| crystal | case | theory | remark | result |
|---|---|---|---|---|
| one Pd atom on defect-free freestanding single-layer InSe | at the site where it adsorbs | r²SCAN+rVV10 | this method missed its lab check | distance from the sheet's mid-plane 2.48 Å |
| single Bi atom on freestanding pristine monolayer MoS2 in the 1H phase | saddle-point geometry for through-sheet diffusion | r²SCAN+rVV10 | - | distance from the sheet's mid-plane 1.16 Å; Bader charge of Bi 0.87 e; Hirshfeld moment of Bi 0.13 μB; net spin moment 1 μB; shortest Bi-S distance 2.42 Å; shortest Bi-Mo distance 2.67 Å |
| one Zr atom on free-standing pristine monolayer 1T-PtSe2 | at its deepest site | r²SCAN+rVV10 | - | distance from the sheet's mid-plane 0.30 Å; Bader charge of Zr 1.99 e; Hirshfeld moment of Zr 0.00 μB; net spin moment 0 μB; shortest Zr-Pt distance 2.51 Å; shortest Zr-Se distance 2.58 Å |
| isolated Ag atom on free-standing Stone-Wales-defected graphene | at the site where it adsorbs | r²SCAN+rVV10 | this method missed its lab check; the atom heals the defect | distance from the sheet's mid-plane 2.58 Å |
| single sulfur atom on a perfect, unsupported monolayer of hexagonal BN | TS geometry for crossing the membrane | r²SCAN+rVV10 | bonds of the sheet break open | distance from the sheet's mid-plane 1.27 Å; Bader charge of S -0.46 e; magnetic moment in the PAW sphere of S 0.00 μB; shortest distance from the guest S to the sheet's B 1.76 Å; shortest distance from the guest S to the sheet's N 1.87 Å; largest displacement of an atom of the sheet 2.21 Å |
| one Ir atom on free-standing graphene with a divacancy whose 4 rim atoms each carry one H | at the transition state for passing through | r²SCAN+rVV10 | - | distance from the sheet's mid-plane 0.50 Å; Bader charge of Ir 0.46 e; Hirshfeld moment of Ir 0.35 μB; net spin moment 1 μB; shortest Ir-H distance 1.88 Å; shortest Ir-C distance 2.08 Å |
| single Na atom on freestanding pristine monolayer MoTe2 in the 1H phase | saddle-point geometry for through-sheet diffusion | r²SCAN+rVV10 | - | distance from the sheet's mid-plane 1.30 Å; Bader charge of Na 0.77 e; Hirshfeld moment of Na 0.01 μB; net spin moment 1 μB; shortest Na-Te distance 2.57 Å; shortest Na-Mo distance 2.85 Å |
| Hf single atom + 2 V_S2 (adjacent columns) in free-standing 1H-MoS2 monolayer | saddle-point geometry for through-sheet diffusion | r²SCAN+rVV10 | - | distance from the sheet's mid-plane 0.42 Å; Bader charge of Hf 1.54 e; Hirshfeld moment of Hf 0.15 μB; net spin moment 0 μB; shortest Hf-Mo distance 2.44 Å; shortest Hf-S distance 2.57 Å |